| crystal | symmetry | case | method | remark | result |
|---|---|---|---|---|---|
| ZrO2:Ce (Pca2₁, Ce on 12.5% of cation sites) | - | one Zr28Ce4O64 quasi-random supercell as a single-domain (111) film, equibiaxial strain of 0%, Voigt axes set with 1 on the long axis and 3 on the polarization vector counted from the fluorite structure | r2SCAN+rVV10 | not checked against measurements | elastic modulus C44 81 GPa; elastic modulus C55 78 GPa; elastic modulus C66 110 GPa |
| wurtzite AlN with Sc on an Al site and O on an N site, paired, at the 180° domain wall on (21-30) | - | an IDB* broken by a kink at every 2.5 cells, which steps forward by shifting these kinks along, carrying one defect of charge +1 on every 82 Å² of wall, placed at (0.333, 0.667, 0) and (0.667, 0.333, 0) in the cell of the non-polar parent | LDA on r2SCAN+rVV10 geometries | not checked against measurements; uncorrected for its images' field, which can attract the wall | E_b to the domain wall (positive if attractive) 0.241 eV; abs(ΔE) between the two domains 0.000 eV |
| diamond cubic Si | Fd-3m | substitutional Se, charge +1, spin 1/2, about Td symmetry, nucleus: Se with 4 Si at 2.51 to 2.54 Å, part of the defect, 2.51 Å from the atom with the most spin | hybrid DFT (HSE06) | - | N↑ − N↓ in the atom's Voronoi cell 0.027 electrons; atomic s spin population ρ_s (PAW sphere) 0.052 electrons; p-projected spin magnetization within the atom's PAW sphere -0.028 electrons; N_d↑ − N_d↓ in the atom's PAW sphere 0.001 electrons |
| low-density amorphous InGaZnO4 (5.53 g/cm³) | - | O atom (bonded to 1 Ga and 2 Zn; 3.90 Å from the defect) at an O vacancy holding two H (charge +2; as one H on metal and a hydroxyl; the missing O was bonded to 4 In; nearest metals In at 2.3 Å, In at 2.3 Å, In at 2.3 Å, In at 2.6 Å and Ga at 3.6 Å) | DFT (r2SCAN) | not checked against measurements; a learned potential made the glass; without the cell's charged background, about 0.2 eV higher per unit of positive charge; with the core hole its sign may differ | O 1s binding energy shift without final-state effects, relative to the O average in the defect-free film -0.09 eV; ΔE_B(O 1s, initial state) with respect to the same site in the defect-free cell 0.07 eV |
| Ca1 Cu2 P2 | I4/mmm | geometry optimized at the r²SCAN level | hybrid DFT (HSE06) | - | specific Sharvin conductance, (001) plane 0.150 ×10¹⁵ S/m²; specific Sharvin conductance, (100) plane 0.146 ×10¹⁵ S/m²; specific Sharvin conductance, (110) plane 0.154 ×10¹⁵ S/m²; specific Sharvin conductance, (101) plane 0.151 ×10¹⁵ S/m²; specific Sharvin conductance, (111) plane 0.155 ×10¹⁵ S/m² |
| aqueous cleavage of the Ti-N bond of Ti(OOH)(OH)2-NHTi(OH)3 (a cluster model of titanium nitride in peroxide) by OH⁻ | - | hydrolysis in 1 M etchant with 3 extra explicit solvent waters | LC-ωPBE-D3(BJ)/SMD//B3LYP-D4 | this method missed its lab check; the change with temperature is unreliable; the metal has fewer neighbors than in many solids, so may react far more easily than its film; the metal may hold too few waters; ωB97M-V's barriers on metals are below measured ones; forms with a further bridge, which can be much lower, were left out | per-bond log10 TST rate (rate in s⁻¹) for 1 M etchant at T = 80 °C 10.6 |
| Si2H6(ads) → SiH3SiH2(ads) + H(ads) on Mo(110) at a N(CH3)2 precoverage of 4.5 nm⁻² | - | slab area 1.12 × 10⁻¹⁴ cm² per cell | r2SCAN+rVV10//rev-vdW-DF2 | the same calculation in rev-vdW-DF2 missed its lab check on clean surfaces' barriers; the layer rearranges into a higher form than its reference, and a lower one may exist; an adsorbed state may be short-lived; the saddle is mainly another motion than the bond's breaking | activation energy of the reverse reaction from the separately adsorbed products 3.01 eV |
| a free-standing (001) film of 2 cation layers cut from tetragonal (P42/nmc) Hf0.5Zr0.5O2 | - | indexed on a 3.6 × 3.6 × 5.2 Å cell, Hf and Zr in alternate planes, bare, held to its symmetry | HSE06 on r2SCAN+rVV10 geometries | not checked against measurements; keeps its phase only while its symmetry is held; the k-mesh can miss a band edge | EA (bulk band edge, mean of both faces) 2.27 eV |